First-principles data

RPBE gives the (100) face of FeAlF5 (Immm, orthorhombic) (9.0 Å thick layer) (remark: doubtful: it includes the strain energy of another functional's geometry) a surface energy of 0.63 J/m². CHGNet 0.3.0 (machine-learned potential) predicts that the (110) surface of NaSi2N3 (Cmc21) (4.8 Å film) has a surface energy of 1.11 J/m². GGA-PBEsol gives the (11-20) surface of ZrTiGe2 (P-6m2) (5.9 Å film) (remark: doubtful: it includes the strain energy of another functional's geometry) a surface energy of 1.90 J/m². PW91 predicts that the (11-20) face of PdAgCuIn (P3m1, trigonal) (9.1 Å thick layer) (remark: doubtful: it includes the strain energy of another functional's geometry) has a surface energy of 0.75 J/m². PET-MAD-S 1.6 (machine-learned potential) gives the (110) face of ZrSnSe4 (Imma, orthorhombic) (8.2 Å thick layer) a surface energy of 0.38 J/m². DFT-LDA predicts that the (001) face of MnSe (manganese(II) selenide) (Fm-3m, cubic) (5.1 Å thick layer) has a surface energy of 0.42 J/m². PBE+D3(BJ) gives the (100) face of MgPbO2 (P4/nmm, tetragonal) (4.0 Å thick layer) (remark: doubtful: it includes the strain energy of another functional's geometry) a surface energy of 0.89 J/m². GGA-PBEsol gives the (110) surface of B2 ScAg (Pm-3m) (7.3 Å film) (remark: doubtful: it includes the strain energy of another functional's geometry) a surface energy of 1.32 J/m². GGA-PBE predicts that the (010) face of Ag2PdO2 (Immm, orthorhombic) (11.4 Å thick layer) has a surface energy of 0.71 J/m². PBE+rVV10L gives the (110) face of ordered W0.5Mo0.5 (Cmme, orthorhombic) (7.7 Å thick layer) (remark: doubtful: it includes the strain energy of another functional's geometry) a surface energy of 3.65 J/m². r2SCAN meta-GGA gives the (110) face of RuNiAl2 (P4/mmm, tetragonal) (6.3 Å thick layer) a surface energy of 2.13 J/m². revPBE predicts that the (110) face of GaP (gallium(III) phosphide) (7.7 Å thick layer) (remark: doubtful: it includes the strain energy of another functional's geometry) has a surface energy of 0.67 J/m². Experimentally, it has a surface energy of 1.5 J/m² (single crystal, (110) face, indentation bend fracture). optB88-vdW predicts that the (010) surface of TaNbAsP (Imm2) (10.2 Å film) (remark: doubtful: it includes the strain energy of another functional's geometry) has a surface energy of 2.66 J/m². PET-OMat-S (machine-learned potential) predicts that the (11-20) face of HfN (hafnium mononitride) (P6_3mc, hexagonal) (8.6 Å thick layer) has a surface energy of 1.28 J/m². PET-OMat-S (machine-learned potential) gives the (110) face of FePtNi2 (Pmmm, orthorhombic) (8.4 Å thick layer) a surface energy of 1.79 J/m². r2SCAN meta-GGA gives the (11-20) face of ordered Hf0.5Zr0.5 (P-6m2, hexagonal) (6.3 Å thick layer) (remark: doubtful: it includes the strain energy of another functional's geometry) a surface energy of 1.89 J/m².